Simulation summary

According to r2SCAN meta-GGA, Pt2AlSn4 (R-3m) has a field gradient Vzz (Pt) of -0.66 ×10²¹ V/m² and a field gradient's asymmetry (Pt) of 0.00.

At the r2SCAN meta-GGA level, the 197Au Mössbauer effect in AuAs2Te (P2/m) shows a quadrupole splitting (Au) of 0.71 mm/s, a field gradient Vzz (Au) of 6.41 ×10²¹ V/m² and a field gradient's asymmetry (Au) of 0.50.

At the r2SCAN meta-GGA level, OsCd2K3O6 (C2/m) shows a field gradient Vzz (Os) of 4.25 ×10²¹ V/m², a field gradient's asymmetry (Os) of 0.26, a quadrupole coupling size (Os) of 88.3 MHz and a highest NQR line (Os) of 44.7 MHz.

According to r2SCAN with HSE06 band edges, Al on Ti's site in TiO2-II (Pbcn) (in the growth that favours it most) has a formation energy with Fermi level in mid gap of 0.53 eV.